Simulation summary

The reaction N-H* + MoCl5 → N-MoCl4* + HCl on NH₂/H-terminated Si(100)-(2×1) (one of each per dimer, all NH₂ on the same side of the dimer row) (lateral cell area: 1.18 nm²) was studied in optB88-vdW//r²SCAN+rVV10 (remark: not checked against measurements; other bonds change too), where its reaction energy (from the separated reactants to the separated products) equals -0.65 eV.
Within r²SCAN+rVV10, the reaction [C2H6N]* + Ru(tmm)(CO)3 → [C2H6N]Ru(tmm)(CO)2* + CO (Ru(tmm)(CO)3 = tricarbonyl(trimethylenemethane)ruthenium) at a full inhibitor layer of (dimethylamino)trimethylsilane (bound by SiMe3(NMe2) → SiC3H9* + C2H6N*; 0.8 per nm²) on unpassivated a-HfO₂ slab without adsorbates (lateral cell area: 1.19 nm²) (remark: not checked against measurements; one patch of a glass that a learned potential made) is found to have a reaction energy (from the separated reactants to the adsorbed products) of 0.35 eV and a reaction energy (from the separated reactants to the separated products) of 0.81 eV.
Within optB88-vdW//r²SCAN+rVV10, the reaction [C5H14NSi]* + HfCp2Me2 → Me* + [C5H14NSi]Hf(C5H5)2Me* (HfCp2Me2 = bis(cyclopentadienyl)dimethylhafnium) at a full inhibitor layer of (dimethylamino)trimethylsilane (bound by SiMe3(NMe2) → SiC5H14N* + ½ H2; 1.9 per nm²), less one molecule per cell, on bare (0001) face of ruthenium (lateral cell area: 1.57 nm²) (remark: not checked against measurements) is found to have a reaction energy (from the separated reactants to the adsorbed products) of -0.25 eV.
Within r²SCAN+rVV10, the reaction CoCp(CO)2 → Co(C5H5)(CO)* + CO* (CoCp(CO)2 = dicarbonyl(cyclopentadienyl)cobalt) at a full inhibitor layer of aniline (bound by aniline → C6H6N* + ½ H2; 5.4 per nm²), less one molecule per cell, on bare (111) face of copper (lateral cell area: 1.48 nm²) (remark: not checked against measurements) is found to have a reaction energy (from the separated reactants to the adsorbed products) of 1.17 eV.